Computed values

DFT (r2SCAN) run on Rb2MgSnO4 (I-4) finished: net spin moment = 0.00 μ_B/atom
DFT (r2SCAN) run on HgBe3Te4 (I-42m) finished: net spin moment = 0.00 μ_B/atom
DFT (r2SCAN) run on As1 S3 Sc3 (I4132) finished: net spin moment = 0.00 μ_B/atom
hybrid DFT (HSE06) run on Cs2 Ga2 S1 Te3 (C2/c) finished: net spin moment = 0.00 μ_B/atom
DFT (r2SCAN) run on Ag1 Ba1 P1 (P63/mmc) finished: net spin moment = 0.00 μ_B/atom
DFT (r2SCAN) run on AcNiGe (I41md) finished: net spin moment = 0.00 μ_B/atom
DFT-PBEsol run on Bi1 Mo1 O5 Tl1 (P-1) finished: net spin moment = 0.00 μ_B/atom
DFT (r2SCAN) run on B1 In1 O2 (P-3m1) finished: net spin moment = 0.00 μ_B/atom
hybrid DFT (HSE06) run on Ti2VO5 (Cmcm) (remark: the magnetic order is undecided) finished: net spin moment = 0.00 μ_B/atom
DFT (r2SCAN) run on Ca5 O15 V4 (P1) finished: net spin moment = 0.00 μ_B/atom
DFT (r2SCAN) run on Cu3S2 (R-3m) finished: net spin moment = 0.00 μ_B/atom
DFT (r2SCAN) run on scheelite lanthanum niobate finished: net spin moment = 0.00 μ_B/atom
r2SCAN+rVV10 run on ordered Cd0.75Zn0.25Te (Pmn21) finished: net spin moment = 0.00 μ_B/atom
hybrid DFT (HSE06) run on Al1 Ga1 Gd2 O6 (P21/c) finished: net spin moment = 0.00 μ_B/atom
r2SCAN+rVV10 run on Hf1 Mg2 N4 Ti1 (C2) finished: net spin moment = 0.00 μ_B/atom
DFT (r2SCAN) run on Na5Nd4Cu(BO3)6 (Cm) (remark: 4f moments left out) finished: net spin moment = 0.00 μ_B/atom